First-principles data

compound, symmetry, case, theory, remark, result
Ag3AlF8, C222, -, AM05, -, D(E) averaged from about 0.4 eV below to about 0.4 eV above E_F 0.532 states/eV per atom
UNi2Ge2, I4/mmm, +2% biaxial strain in the (100) plane, LDA, -, D(E) averaged from about 0.4 eV below to about 0.4 eV above E_F 1.744 states/eV per atom; largest atomic spin magnetic moment 1.744 Bohr magnetons
rhombohedral CoPd3Pt3 intermetallic, "R3m, #160", ferromagnetic (0001) planes stacked antiferromagnetically, r2SCAN, -, D(E) averaged from about 0.4 eV below to about 0.4 eV above E_F 1.226 states/eV per atom; largest atomic spin magnetic moment 2.191 Bohr magnetons
triclinic Cr4Al11 intermetallic, "P-1, #2", under 4 GPa, PBEsol, "doubtful: the cells may differ in a second way, such as a distortion that only some of them made, so their differences needn't come from the stated change", D(E) averaged from about 0.4 eV below to about 0.4 eV above E_F 0.534 states/eV per atom; largest atomic spin magnetic moment 0.002 Bohr magnetons
orthorhombic niobium tungsten tantalum telluride (NbWTa2Te8), "Pmm2, #25", -, OFR2, -, D(E) averaged from about 0.4 eV below to about 0.4 eV above E_F 0.603 states/eV per atom
cubic iron titanium sulfide (FeTi2S4), "Fd-3m, #227", under 6 GPa, r2SCAN, -, D(E) averaged from about 0.4 eV below to about 0.4 eV above E_F 0.672 states/eV per atom; spin polarisation of the electronic states near the Fermi level 3.85 %; largest atomic spin magnetic moment 2.585 Bohr magnetons
orthorhombic TaCo5 intermetallic, "Cmmm, #65", ferromagnetic, r2SCAN, -, D(E) averaged from about 0.4 eV below to about 0.4 eV above E_F 0.730 states/eV per atom; spin polarisation of the electronic states near the Fermi level -57.65 %; largest atomic spin magnetic moment 1.716 Bohr magnetons
rhombohedral Sc2AsSb, "R-3m, #166", -, optPBE-vdW, -, D(E) averaged from about 0.4 eV below to about 0.4 eV above E_F 0.210 states/eV per atom
Pd2Ni, I4/mmm, spins alternating (110) planes, HSE06, "doubtful: the run may have ended in a false, metastable or unconverged electronic or spin state", D(E) averaged from about 0.4 eV below to about 0.4 eV above E_F 0.398 states/eV per atom; largest atomic spin magnetic moment 1.379 Bohr magnetons
orthorhombic WV2CN2, "Fmmm, #69", using the CrV2CN2 cell parameters, r2SCAN, -, D(E) averaged from about 0.4 eV below to about 0.4 eV above E_F 0.682 states/eV per atom
tetragonal FeRu3 intermetallic, "I4/mmm, #139", -, PBEsol, -, D(E) averaged from about 0.4 eV below to about 0.4 eV above E_F 1.185 states/eV per atom; largest atomic spin magnetic moment 1.760 Bohr magnetons; magnetocrystalline anisotropy K per atom (K > 0 for an easy axis) 0.062 meV/atom; magnetocrystalline anisotropy energy density (positive for an easy axis) 0.776 MJ/m³; atomic orbital magnetic moment (most magnetic element) 0.058 Bohr magnetons
orthorhombic tungsten molybdenum chromium carbide (WMo2CrC4), "Imm2, #44", "Imm2-type order, 67% pairs of dissimilar atoms", r2SCAN, -, D(E) averaged from about 0.4 eV below to about 0.4 eV above E_F 0.246 states/eV per atom; configurational energy (Amm2 ordering taken as zero) -0.386 meV/atom
trigonal Ir4Cu5Al3 intermetallic, "P3m1, #156", -, HISS+SOC, -, D(E) averaged from about 0.4 eV below to about 0.4 eV above E_F 0.302 states/eV per atom
trigonal niobium manganese gallium carbide (NbMn3Ga2C2), "P3m1, #156", ferromagnetic, SOGGA, -, D(E) averaged from about 0.4 eV below to about 0.4 eV above E_F 0.613 states/eV per atom; spin polarisation of the electronic states near the Fermi level -11.02 %; largest atomic spin magnetic moment 2.144 Bohr magnetons
BaFePtP2, F222, -4.5% uniaxial strain along [110], rev-vdW-DF2, -, D(E) averaged from about 0.4 eV below to about 0.4 eV above E_F 0.644 states/eV per atom; largest atomic spin magnetic moment 0.000 Bohr magnetons
tetragonal SnSeS, "P4/mbm, #127", -, mBEEF, -, D(E) averaged from about 0.4 eV below to about 0.4 eV above E_F 0.058 states/eV per atom
hexagonal Y2HfScZn12 intermetallic, "P-6m2, #187", -, r2SCAN, -, D(E) averaged from about 0.4 eV below to about 0.4 eV above E_F 0.411 states/eV per atom
Mg2Cu3Si-type Mn2Co3Ge, -, -1% equibiaxial strain in (11-20), r2SCAN+rVV10, -, D(E) averaged from about 0.4 eV below to about 0.4 eV above E_F 0.592 states/eV per atom; spin polarisation of the electronic states near the Fermi level -46.18 %; largest atomic spin magnetic moment 3.872 Bohr magnetons
Nb6Mo5Al, Immm, -, SOGGA11, -, D(E) averaged from about 0.4 eV below to about 0.4 eV above E_F 0.643 states/eV per atom
trigonal In3AsSb2, "P-3m1, #164", under uniaxial strain of -1.6% in the [0001] direction, r2SCAN, -, D(E) averaged from about 0.4 eV below to about 0.4 eV above E_F 0.503 states/eV per atom; E(ε) − E(0) 1.143 meV/atom; stress along the uniaxial loading direction (positive for tension) -0.829 GPa
Lu3Sb2Te, P63/mmc, -, PBEsol, -, D(E) averaged from about 0.4 eV below to about 0.4 eV above E_F 0.311 states/eV per atom
orthorhombic Mn3NP, "Cmcm, #63", ferromagnetic, r2SCAN, -, D(E) averaged from about 0.4 eV below to about 0.4 eV above E_F 0.572 states/eV per atom; spin polarisation of the electronic states near the Fermi level 12.02 %; largest atomic spin magnetic moment 2.836 Bohr magnetons
trigonal Nb10Pb7 intermetallic, "P-31m, #162", -2.4% equibiaxial strain in (0001), r2SCAN, -, D(E) averaged from about 0.4 eV below to about 0.4 eV above E_F 0.626 states/eV per atom; E(ε) − E(0) 13.82 meV/atom; mean in-plane stress σ_∥ (positive = tensile) -4.139 GPa
tetragonal HfZrTi2V2Ru2, "P-4m2, #115", -, r2SCAN+D3(BJ), -, D(E) averaged from about 0.4 eV below to about 0.4 eV above E_F 0.663 states/eV per atom; largest atomic spin magnetic moment 2.278 Bohr magnetons
trigonal GePb2, "P-3m1, #164", -, LDA, -, D(E) averaged from about 0.4 eV below to about 0.4 eV above E_F 0.545 states/eV per atom
Ti2Re2S7Te, Pm, -, LDA, -, D(E) averaged from about 0.4 eV below to about 0.4 eV above E_F 0.331 states/eV per atom
La2Fe2SiGe3, P1, -, r2SCAN, -, D(E) averaged from about 0.4 eV below to about 0.4 eV above E_F 0.537 states/eV per atom; configurational energy (Pm ordering taken as zero) 33.08 meV/atom
orthorhombic zirconium vanadium germanide (Zr4V2Ge5), "Ibam, #72", -, r2SCAN+rVV10, -, D(E) averaged from about 0.4 eV below to about 0.4 eV above E_F 0.526 states/eV per atom
CrV2MoN4, P3m1, P3m1 order with 4% unlike pairs, AM05, -, D(E) averaged from about 0.4 eV below to about 0.4 eV above E_F 0.438 states/eV per atom
Mg3CdGeO6, R3m, -, MS-B86bl, -, D(E) averaged from about 0.4 eV below to about 0.4 eV above E_F 0.273 states/eV per atom
rhombohedral lanthanum copper oxide (LaCuO3), "R-3c, #167", -, HSE06, -, D(E) averaged from about 0.4 eV below to about 0.4 eV above E_F 0.178 states/eV per atom
Nb2SSeTe2, P3m1, on the lattice of Mo2SSeTe2, r2SCAN+rVV10, -, D(E) averaged from about 0.4 eV below to about 0.4 eV above E_F 0.849 states/eV per atom